Q: What does DFT (LDA) give for orthorhombic Al$_{4}$Cu$_{2}$Rh in Cmmm?
A: The lowest optical phonon at the zone centre (negative if imaginary) is 99.00 cm⁻¹.

Task: estimate the DFT-HSE06 result for Al3BN2Sb2 in Cm.
Answer: lowest optical phonon at the zone centre (negative if imaginary) 80.46 cm⁻¹

Task: estimate the r2SCAN+D3(BJ) result for monoclinic In$_{2}$Gd$_{2}$Se$_{5}$S in Cm.
Answer: lowest optical phonon at the zone centre (negative if imaginary) 28.99 cm⁻¹

Task: estimate the DFT-r2SCAN result for monoclinic Au$_{2}$InScO$_{6}$ in P2/m.
Answer: lowest optical phonon at the zone centre (negative if imaginary) 76.44 cm⁻¹